| compound | symmetry | system | method | remark | result |
|---|---|---|---|---|---|
| Si-rich a-SiN:H with 13 at.% H (Si₅₂N₅₆H₁₆ model) | - | reaction Si-N + HF → Si-F + H-N of one molecule with one Si-N bond, after reaction at one 1.85 Å bond chosen for a low-lying TS, a site with 4 N neighbors on the attacked Si and 3 Si on the leaving N, at 110° and 131° to the bond | r2SCAN+rVV10 | the glass is a bond-switching model; the molecule splits at another bond first | distance of the departing nitrogen atom from the attacked silicon atom 2.89 Å; internuclear distance r between the attacked silicon and the fluorine of the attacking molecule 1.63 Å; distance between the attacking molecule's fluorine and the transferring hydrogen 1.71 Å; distance of the transferred hydrogen atom from the leaving nitrogen atom 1.01 Å |
| amorphous InGaZnO4 of low density (5.24 g/cm³) | - | O atom (bonded to 3 In; 3.98 Å from the defect) at an O vacancy holding two H (charge +2; as one H on metal and a hydroxyl; the missing O was bonded to 2 In and 1 Ga; nearest metals Ga at 1.8 Å, In at 2.3 Å, In at 2.4 Å, Ga at 3.2 Å and In at 3.4 Å) | HSE06 on r2SCAN geometries | such values missed their lab check; a learned potential made the glass | oxygen-17 quadrupolar coupling C_Q 5.97 MHz |
| beta-Si3N4 | P63/m | Mg on Si's site next to a vacancy of N, on the N site with 3 Si neighbours at a mean 1.73 Å, net spin 0 μB at charge -1 and 1 μB at charge -2 | DD-r2SCAN | - | double acceptor level (-1/-2) above Ev 4.85 eV; double acceptor level (-1/-2) below Ec 2.10 eV |
| W(110) (clean surface) | - | MoOCl4 adsorbed on a full inhibitor layer of acetic acid (bound by AcOH → C2H3O2* + ½ H2; 7.4 per nm²), surface cell area 1.48 nm² | transition-state theory on optB88-vdW//r2SCAN+rVV10 | not checked against measurements; each molecule is taken to wait as the bound ion; the adsorbed precursor is ionized, so this holds only at about one per cell; with estimated vibrations | Ea(molecular desorption, 400 °C) in the Arrhenius rate law 1.94 eV; log10[k_des,mol (s⁻¹)] at 250 °C -2.1; log10[k_des,mol (s⁻¹)] at 400 °C 2.1; log10[k_des,mol (s⁻¹)] at 550 °C 4.7 |
| bcc Mo(110) / fluorite PtAl2(110) junction | - | sequence from the lowest layer up, 14:4 near-coincidence of surface cells, strains within 2.5%, 14° rotation between one crystal's close-packed rows and the next's | DFT (r2SCAN) | an idealized interface | net Bader charge of the lower Mo normalized to interface area -1.0 e/nm²; net Bader charge per unit area on the top PtAl₂ 1.0 e/nm² |
| O/Rh(100) (fcc) with one O adatom per cell | - | periodic surface cell of 116 Å² | DFT (r2SCAN) | - | d_Rh-O (mean, added atom–substrate bonds) 2.13 Å |
| decomposition of surface-bound AlH₃Cl to surface-bound AlH₂Cl and hydrogen adatom on Ru(0001) | - | - | harmonic transition-state theory on rev-vdW-DF2 | this method missed its lab check on barriers | 200 °C forward rate constant, log10(k/s⁻¹) 13.0; 300 °C forward rate constant, log10(k/s⁻¹) 13.1; 400 °C forward rate constant, log10(k/s⁻¹) 13.1; log10(k_rev/s⁻¹) at 300 °C, per site at unit coverages 12.8 |
| Cu (copper) | Fm3̄m | ledge along [001] on the (110)-oriented surface, one atomic layer in height, derived from (210) without reconstruction, steps separated by terraces of width 3.8 Å | r2SCAN+rVV10 on rescaled PBEsol geometries | such dipoles came out smaller than the few measured ones | step dipole per period along the edge (positive values lower the work function) 0.037 D |
| zinc-blende ZnTe | - | Ag replacing Zn (Ag_Zn), using elemental reference phases for the atomic chemical potentials | r2SCAN+rVV10 with HSE06 band edges | not checked against measurements | energy of defect formation with the Fermi level at the gap centre 0.89 eV; ground-state defect charge for EF − EV = Eg/2 -1 e |
| gas-phase ion-pair formation e⁻ + tBuBr → CH3CBrCH3⁺ + CH3⁻ + e⁻ | - | parent molecule: tert-butyl bromide | B2GP-PLYP-D3(BJ)//ωB97X-D3(BJ) | not checked against measurements | thermodynamic threshold energy at 0 K 10.84 eV |
| Sr-Cu-Ga compound SrCu₂Ga | R3̄m | - | DFT (r2SCAN) | not checked against measurements | squared Drude plasma frequency (ħω_p)² along a 48.1 eV²; ħ²ω_p² (Drude, E ∥ c) 5.60 eV² |
| Au-Al compound AuAl | P2₁/m | missing Au atom (V_Au), lattice parameter β = 92 deg | PBEsol + transition-state theory with r2SCAN vibrations | the same calculation in r2SCAN missed its lab check on diffusion in compounds; a lower path may exist; the path runs obliquely to this direction | log10 of the defect diffusion coefficient Dd in cm²/s at 300 °C across (001) -12.7 |